formula	symmetry	case	expt.	theory	bulk modulus [GPa]
Y3CaSi8	P-4m2	-	-	r2SCAN meta-GGA	82
InTlTeO6	P321	-	-	r2SCAN meta-GGA	152
Ir2Mg2Si	Immm	-	-	DFT (PBEsol)	136
Cr3Si	Pm-3n	no spin	-	r2SCAN meta-GGA	269
Al3Os4Ta	P4/mmm	-	-	r2SCAN meta-GGA	271
Ti3Si	Pnma	-	-	r2SCAN meta-GGA	123
Ga5La5SrSiO18	P3	-	-	r2SCAN meta-GGA	190
RaLaFe2O5	P4/mmm	-	-	r2SCAN+U	130
Al2Ti4O	P-3m1	-	-	r2SCAN meta-GGA	139
Zr6CuSn2	I4/mcm	-	-	r2SCAN+rVV10	113
InAuNb9	I4mm	-	-	r2SCAN meta-GGA	168
Ti3P	I-4	-	-	r2SCAN meta-GGA	153
Ta2InBiY2O12	P2/c	-	-	r2SCAN meta-GGA	122
Ti2Ni8IrPtAl4	P4/mmm	-	-	r2SCAN meta-GGA	205
B2 nickel monoaluminide	-	-	bulk modulus 166 GPa	r2SCAN meta-GGA	178
Ta2TiY2PbO12	P-1	-	-	r2SCAN meta-GGA	152